Computed values

- amorphous oxide with a metal composition of In:Ga:Zn = 3:1:2, 96 O atoms, defect-free, melt-quenched sample 6: r2SCAN with semicore states (remark: such values missed their lab check; a learned potential made the glass) ¹⁷O C_Q magnitude averaged over all sites 2.95 MHz, mean absolute ¹⁷O C_Q of the 27 OM3 sites (M = metal) 4.39 MHz, mean absolute ¹⁷O C_Q of the 67 OM4 sites (M = metal) 2.39 MHz
- In-Zn-O in the amorphous phase (In:Zn at. ratio 1:5), 78 O atoms, defect-free, melt-quenched sample 1: HSE06 on r2SCAN geometries (remark: such values missed their lab check; a learned potential made the glass) ¹⁷O C_Q magnitude averaged over all sites 2.51 MHz, mean absolute ¹⁷O C_Q of the 6 OM3 sites (M = metal) 3.88 MHz, mean absolute ¹⁷O C_Q of the 67 OM4 sites (M = metal) 2.43 MHz, mean absolute ¹⁷O C_Q of the 5 OM5 sites (M = metal) 1.99 MHz
- amorphous Ga-Zn oxide (Ga:Zn = 1:1), 90 O atoms, defect-free, quenched sample 1: LAK on r2SCAN geometries (remark: such values missed their lab check; a learned potential made the glass) ¹⁷O C_Q magnitude averaged over all sites 3.97 MHz, mean absolute ¹⁷O C_Q of the 55 OM3 sites (M = metal) 4.74 MHz, mean absolute ¹⁷O C_Q of the 33 OM4 sites (M = metal) 2.66 MHz
- Ga-Zn-O in the amorphous phase (Ga:Zn at. ratio 1:5), 78 O atoms, defect-free, melt-quenched sample 1: LAK on r2SCAN geometries (remark: such values missed their lab check; a learned potential made the glass) ¹⁷O C_Q magnitude averaged over all sites 2.81 MHz, mean absolute ¹⁷O C_Q of the 24 OM3 sites (M = metal) 4.18 MHz, mean absolute ¹⁷O C_Q of the 53 OM4 sites (M = metal) 2.21 MHz
- amorphous oxide with a metal composition of In:Ga:Zn = 5:1:6, no defects: r2SCAN with semicore states (remark: such values missed their lab check; a learned potential made the glass) ¹⁷O NMR quadrupolar coupling C_Q (mean absolute value, averaged over 4 melt-quench models) 2.89 MHz, ¹⁷O NMR quadrupolar coupling C_Q (mean absolute value, minimum over 4 melt-quench models) 2.65 MHz, average magnitude of the ¹⁷O quadrupole coupling constant C_Q, highest of 4 melt-quenched structures 3.05 MHz, scatter (1σ) of the mean size of the quadrupole coupling C_Q of ¹⁷O (over 4 quenched samples) 0.18 MHz, mean size of the quadrupole coupling C_Q of ⁶⁷Zn (mean over 4 quenched samples) 21.2 MHz, mean size of the quadrupole coupling C_Q of ⁶⁷Zn (lowest of 4 quenched samples) 20.7 MHz
- amorphous oxide with a metal composition of In:Ga:Zn = 4:2:3, 96 O atoms, defect-free, melt-quenched sample 1: LAK on r2SCAN geometries (remark: such values missed their lab check; a learned potential made the glass) ¹⁷O C_Q magnitude averaged over all sites 3.13 MHz, mean absolute ¹⁷O C_Q of the 37 OM3 sites (M = metal) 4.36 MHz, mean absolute ¹⁷O C_Q of the 59 OM4 sites (M = metal) 2.35 MHz
- amorphous InGaZnO4 of low density (5.53 g/cm³), 96 O atoms, defect-free, quenched sample 6: LAK on r2SCAN geometries (remark: such values missed their lab check; a learned potential made the glass) ¹⁷O C_Q magnitude averaged over all sites 3.71 MHz, mean absolute ¹⁷O C_Q of the 56 OM3 sites (M = metal) 4.57 MHz, mean absolute ¹⁷O C_Q of the 39 OM4 sites (M = metal) 2.46 MHz
- amorphous In-Ga-Zn oxide (In:Ga:Zn = 5:1:3), 96 O atoms, defect-free, quenched sample 1: HSE06 on r2SCAN geometries (remark: such values missed their lab check; a learned potential made the glass) ¹⁷O C_Q magnitude averaged over all sites 2.93 MHz, mean absolute ¹⁷O C_Q of the 23 OM3 sites (M = metal) 4.35 MHz, mean absolute ¹⁷O C_Q of the 73 OM4 sites (M = metal) 2.48 MHz
- amorphous oxide with a metal composition of In:Ga:Zn = 2:2:1, no defects: LAK on r2SCAN geometries (remark: such values missed their lab check; a learned potential made the glass) ¹⁷O NMR quadrupolar coupling C_Q (mean absolute value, averaged over 8 melt-quench models) 3.71 MHz, ¹⁷O NMR quadrupolar coupling C_Q (mean absolute value, minimum over 8 melt-quench models) 3.47 MHz, average magnitude of the ¹⁷O quadrupole coupling constant C_Q, highest of 8 melt-quenched structures 3.83 MHz, scatter (1σ) of the mean size of the quadrupole coupling C_Q of ¹⁷O (over 8 quenched samples) 0.14 MHz, mean size of the quadrupole coupling C_Q of ⁶⁷Zn (mean over 8 quenched samples) 20.6 MHz, mean size of the quadrupole coupling C_Q of ⁶⁷Zn (lowest of 8 quenched samples) 17.3 MHz
- amorphous In-Ga oxide (In:Ga = 2:1), 108 O atoms, defect-free, quenched sample 1: r²SCAN (remark: such values missed their lab check; a learned potential made the glass) ¹⁷O C_Q magnitude averaged over all sites 3.90 MHz, mean absolute ¹⁷O C_Q of the 60 OM3 sites (M = metal) 4.90 MHz, mean absolute ¹⁷O C_Q of the 48 OM4 sites (M = metal) 2.65 MHz
- amorphous oxide with a metal composition of In:Ga:Zn = 4:1:1, 102 O atoms, defect-free, melt-quenched sample 4: HSE06 on r2SCAN geometries (remark: such values missed their lab check; a learned potential made the glass) ¹⁷O C_Q magnitude averaged over all sites 3.12 MHz, mean absolute ¹⁷O C_Q of the 25 OM3 sites (M = metal) 4.70 MHz, mean absolute ¹⁷O C_Q of the 77 OM4 sites (M = metal) 2.61 MHz
- amorphous oxide with a metal composition of In:Ga:Zn = 3:1:1, 98 O atoms, defect-free, melt-quenched sample 2: LAK on r2SCAN geometries (remark: such values missed their lab check; a learned potential made the glass) ¹⁷O C_Q magnitude averaged over all sites 2.87 MHz, mean absolute ¹⁷O C_Q of the 32 OM3 sites (M = metal) 4.09 MHz, mean absolute ¹⁷O C_Q of the 66 OM4 sites (M = metal) 2.28 MHz
- In-Ga-O in the amorphous phase (In:Ga at. ratio 1:1), 108 O atoms, defect-free, melt-quenched sample 2: HSE06 on r2SCAN geometries (remark: such values missed their lab check; a learned potential made the glass) ¹⁷O C_Q magnitude averaged over all sites 4.19 MHz, mean absolute ¹⁷O C_Q of the 64 OM3 sites (M = metal) 5.20 MHz, mean absolute ¹⁷O C_Q of the 44 OM4 sites (M = metal) 2.73 MHz
- amorphous In-Ga-Zn oxide (In:Ga:Zn = 1:1:2), 90 O atoms, defect-free, quenched sample 3: LAK on r2SCAN geometries (remark: such values missed their lab check; a learned potential made the glass) ¹⁷O C_Q magnitude averaged over all sites 3.09 MHz, mean absolute ¹⁷O C_Q of the 35 OM3 sites (M = metal) 4.15 MHz, mean absolute ¹⁷O C_Q of the 55 OM4 sites (M = metal) 2.41 MHz
- amorphous In-Zn oxide (In:Zn = 1:3), 81 O atoms, defect-free, quenched sample 2: r2SCAN with semicore states (remark: such values missed their lab check; a learned potential made the glass) ¹⁷O C_Q magnitude averaged over all sites 2.32 MHz, mean absolute ¹⁷O C_Q of the 5 OM3 sites (M = metal) 4.07 MHz, mean absolute ¹⁷O C_Q of the 67 OM4 sites (M = metal) 2.22 MHz, mean absolute ¹⁷O C_Q of the 9 OM5 sites (M = metal) 2.12 MHz
- amorphous oxide with a metal composition of In:Ga:Zn = 1:1:4, no defects: HSE06 on r2SCAN geometries (remark: such values missed their lab check; a learned potential made the glass) ¹⁷O NMR quadrupolar coupling C_Q (mean absolute value, averaged over 4 melt-quench models) 3.18 MHz, ¹⁷O NMR quadrupolar coupling C_Q (mean absolute value, minimum over 4 melt-quench models) 3.09 MHz, average magnitude of the ¹⁷O quadrupole coupling constant C_Q, highest of 4 melt-quenched structures 3.24 MHz, scatter (1σ) of the mean size of the quadrupole coupling C_Q of ¹⁷O (over 4 quenched samples) 0.07 MHz, mean size of the quadrupole coupling C_Q of ⁶⁷Zn (mean over 4 quenched samples) 20.3 MHz, mean size of the quadrupole coupling C_Q of ⁶⁷Zn (lowest of 4 quenched samples) 18.8 MHz